PBEsol gives In2NP (space group P3m1) (uniaxial ε_[1-100] = +1.6%, ε⊥ = 0) an electronic DOS in a window of about ±0.2 eV centered on the Fermi energy of 0.123 states/eV per atom, a strain energy per atom of 1.784 meV atom⁻¹ and a uniaxial stress (+ tensile, − compressive) of 1.917 GPa. PBE gives HfZrTi2Si4 (space group Pm) (+1.5% uniaxial strain along [001]) an electronic DOS in a window of about ±0.2 eV centered on the Fermi energy of 0.315 states/eV per atom, a strain energy per atom of 1.827 meV atom⁻¹ and a uniaxial stress (+ tensile, − compressive) of 2.361 GPa. LDA predicts that the ruthenium cobalt palladium silicide RuCoPdSi6 (space group I4mm) (+3.6% biaxial strain parallel to (110)) has an electronic DOS in a window of about ±0.2 eV centered on the Fermi energy of 0.423 states/eV per atom. PBE predicts that the yttrium titanium aluminum carbide Y3Ti3Al2C2 (space group P4mm) (+4.5% biaxial strain in (100), no Poisson relaxation) has an electronic DOS in a window of about ±0.2 eV centered on the Fermi energy of 0.820 states/eV per atom, a strain energy per atom of 49.11 meV atom⁻¹ and a mean in-plane stress (negative in compression) of 8.135 GPa. PBE predicts that a two-dimensional crystal of manganese bismuth gallium telluride MnBiGaTe4 has an electronic DOS in a window of about ±0.2 eV centered on the Fermi energy of 0.365 states/eV per atom, a spin polarization near the Fermi level of 3.96 % and a largest local spin magnetic moment μ_spin of 3.995 μB. PBE+D4 gives a two-dimensional crystal of AgGaSSe an electronic DOS in a window of about ±0.2 eV centered on the Fermi energy of 0.910 states/eV per atom. PBEsol predicts that the cadmium mercury oxide CdHgO2 (space group P4/mmm) (+2.4% biaxial strain parallel to (001)) has an electronic DOS in a window of about ±0.2 eV centered on the Fermi energy of 0.152 states/eV per atom, a Fermi velocity averaged over the Fermi surface of 4.017 10⁵ m/s, a strain energy per atom of 5.650 meV atom⁻¹ and a mean in-plane stress (negative in compression) of 2.921 GPa. AM05 predicts that intermetallic RuAl5 (space group Amm2) has an electronic DOS in a window of about ±0.2 eV centered on the Fermi energy of 0.377 states/eV per atom. optB88-vdW gives TaWCN (space group Pmm2) (-1% biaxial strain parallel to (001)) an electronic DOS in a window of about ±0.2 eV centered on the Fermi energy of 0.088 states/eV per atom. PBEsol gives PtNiRu2 (space group C2/m) (on the lattice of PtNiCu2) an electronic DOS in a window of about ±0.2 eV centered on the Fermi energy of 1.251 states/eV per atom, a Fermi velocity averaged over the Fermi surface of 3.405 10⁵ m/s, an intraband plasma frequency ωp (isotropic average) of 6.762 eV and a bulk resistivity × MFP, directional mean of 5.146 10⁻¹⁶ Ω m². PBEsol gives CoNiGeSi (space group P21/m) an electronic DOS in a window of about ±0.2 eV centered on the Fermi energy of 0.400 states/eV per atom. optB88-vdW predicts that ScBN2 (space group Cmm2) (cell parameters taken from AlBN2) has an electronic DOS in a window of about ±0.2 eV centered on the Fermi energy of 0.198 states/eV per atom and a Fermi velocity averaged over the Fermi surface of 5.081 10⁵ m/s.